* LuB12 (Fm-3m), crystal structure from r2SCAN: PBEsol + Boltzmann transport with a constant relaxation time (remark: the same calculation in r2SCAN missed its lab check on Hall coefficients for a constant mean free path) ordinary weak-field Hall coefficient at 295 K (negative if electron-like) -4.45 ×10⁻¹⁰ m³/C
* CsCl-type TiRu, crystal structure from r2SCAN: LAK + Boltzmann transport with a constant mean free path (remark: the same calculation in r2SCAN missed its lab check) ordinary weak-field Hall coefficient at 295 K (negative if electron-like) 2.46 ×10⁻¹⁰ m³/C
* NbPSe (Immm), structure optimized with r2SCAN, axes chosen so that c > b > a: HSE06 + Boltzmann transport with a constant mean free path (remark: the same calculation in r2SCAN missed its lab check; a component's sign depends on the scattering that is assumed; so anisotropic that a polycrystal's value can lie far from the mean) ordinary weak-field Hall coefficient at 295 K (negative if electron-like) (field along a) -0.067 ×10⁻¹⁰ m³/C, ordinary weak-field Hall coefficient at 295 K (negative if electron-like) (field along b) -11.6 ×10⁻¹⁰ m³/C, ordinary weak-field Hall coefficient at 295 K (negative if electron-like) (field along c) -5.08 ×10⁻¹⁰ m³/C, ordinary weak-field Hall coefficient at 295 K (negative if electron-like) (averaged over directions) -5.58 ×10⁻¹⁰ m³/C
* YCoC2 (Amm2), cell setting with a < b < c: RPBE + Boltzmann transport with electron-phonon scattering (remark: the same calculation in r2SCAN missed its lab check on Hall coefficients for a constant mean free path; the functionals disagree on the Hall coefficient's sign) ordinary weak-field Hall coefficient at 295 K (negative if electron-like) (field along a) 5.67 ×10⁻¹⁰ m³/C, ordinary weak-field Hall coefficient at 295 K (negative if electron-like) (field along b) 2.05 ×10⁻¹⁰ m³/C, ordinary weak-field Hall coefficient at 295 K (negative if electron-like) (field along c) -7.54 ×10⁻¹⁰ m³/C, ordinary weak-field Hall coefficient at 295 K (negative if electron-like) (averaged over directions) 0.058 ×10⁻¹⁰ m³/C
* LaPt2Ge2 (P21/c), r2SCAN structure, axes b < c < a: r2SCAN + SOC + Boltzmann transport with a constant mean free path (remark: the same calculation in r2SCAN missed its lab check; so anisotropic that a polycrystal's value can lie far from the mean) ordinary weak-field Hall coefficient at 295 K (negative if electron-like) (averaged over directions) -0.703 ×10⁻¹⁰ m³/C
* beta′-TaRu, crystal structure from r2SCAN: r2SCAN + SOC + Boltzmann transport with a constant mean free path (remark: the same calculation in r2SCAN missed its lab check; the lattice has imaginary phonons at 295 K in one or more functionals; the mean Hall coefficient's sign depends on the scattering that is assumed) ordinary weak-field Hall coefficient at 295 K (negative if electron-like) (field along a) -0.469 ×10⁻¹⁰ m³/C, ordinary weak-field Hall coefficient at 295 K (negative if electron-like) (field along c) -1.04 ×10⁻¹⁰ m³/C, ordinary weak-field Hall coefficient at 295 K (negative if electron-like) (averaged over directions) -0.661 ×10⁻¹⁰ m³/C
* Li2AuSn (F-43m), crystal structure from r2SCAN: r2SCAN + SOC + Boltzmann transport with a constant mean free path (remark: the same calculation in r2SCAN missed its lab check) ordinary weak-field Hall coefficient at 295 K (negative if electron-like) 2.49 ×10⁻¹⁰ m³/C
* La7Os4C9 (C2/m), r2SCAN-relaxed structure, b < c < a: PBEsol + Boltzmann transport with a constant relaxation time (remark: the same calculation in r2SCAN missed its lab check on Hall coefficients for a constant mean free path) ordinary weak-field Hall coefficient at 295 K (negative if electron-like) (averaged over directions) 11.6 ×10⁻¹⁰ m³/C